Simulation summary

Q: What does MS2 give for HfZrSn2S8 [Pm]?
A: The electron effective mass is 0.79 m₀.

Q: What does GGA-PBEsol give for PbSn4(100) surface [I-4m2] (7.0 Å film)?
A: The surface energy γ is 0.43 J m⁻².

Q: What does WC give for the (11-20) surface of Ti2AlC MAX phase [P63/mmc] (7.7 Å film)?
A: The vacuum work function is 2.83 eV.

Task: estimate the GGA-PBE result for a Sb atom occupying a S lattice site in a sheet of InS (5.56% Sb) (remark: doubtful).
Answer: conduction band minimum below the vacuum level 5.88 eV

Task: estimate the GGA-PBE result for neutral Ta on the Si site in Ta2Si [I4/mcm] (24-atom cell, Ta-rich).
Answer: formation energy 2.23 eV

Q: What does GGA-PBE give for a neutral Pt vacancy in Pt2CuAl [P4/mmm] (32-atom cell, from the pure elements)?
A: The formation energy is 1.90 eV.

Q: What does GGA-PBE give for In3PAsSb [P3m1] (remark: doubtful)?
A: The C44 is 21.30 GPa, the Voigt-Reuss-Hill Poisson ratio ν_VRH is 0.319, the Vickers hardness HV from an empirical formula is 2.844 GPa, the polycrystalline longitudinal elastic wave velocity vl is 3.712 km s⁻¹, the polycrystalline transverse sound velocity is 1.913 km s⁻¹ and the Debye temperature from elastic wave velocities is 203.5 K.

Q: What does r²SCAN give for Mg7Zn [P-6m2] (remark: doubtful)?
A: The density of states N(E) averaged over approximately EF ± 0.4 eV is 0.316 states/eV per atom.